Q: What does HSE06-D3(BJ)//r2SCAN+rVV10 give for the etch step (*Si)2(*SiH)SiF + HF(g) + H2O(g) → (*Si)2SiF2 + *SiH2 + H2O(g) (HF breaking the Si-Si dimer bond, with H2O as the proton's relay; biaxially strained by -2%) on hydrogen-passivated Si(100)-2×1 surface with one hydrogen atom on each dimer atom (1.14 nm² cell) (remark: its k-points omit Γ, so the gap may be too wide)?
A: The theoretical E_g of the thin slab before reaction, surface states included is 2.07 eV, the highest occupied level of the slab relative to the vacuum level before reaction is -5.50 eV, the slab LUMO energy vs. vacuum before the reaction step is -3.44 eV, the theoretical E_g of the thin slab at the TS, surface states included is 2.08 eV, the theoretical electronic band gap of the thin slab model at the end of the step, including surface states, with any evolved gas removed is 2.09 eV and the highest occupied energy level of the slab relative to vacuum after the reaction step and removal of any gaseous product is -5.53 eV.

Task: estimate the HSE06-D3(BJ)//r2SCAN+rVV10 result for the reaction O-SiHCl2* + H → O-SiHCl* + HCl (ligand's removal by a hydrogen atom; following O-H* + SiHCl3 → O-SiHCl2* + HCl; the grafted Si is bonded to one O of the surface) on α-cristobalite SiO2(101) with 4.9 single silanols per nm² (1.63 nm² cell).
Answer: theoretical thin-slab E_g including surface states prior to reaction 7.79 eV, highest occupied level of the slab relative to the vacuum level before the reaction -9.00 eV, energy of the slab's lowest unoccupied state relative to the vacuum level before reaction -1.21 eV, theoretical thin-slab E_g at the TS including surface states 2.53 eV, theoretical gap between the highest occupied and lowest unoccupied levels of the reacted thin slab (surface states included, any gaseous product removed) 3.05 eV and slab HOMO energy vs. vacuum after reaction (any gas-phase product removed) -6.19 eV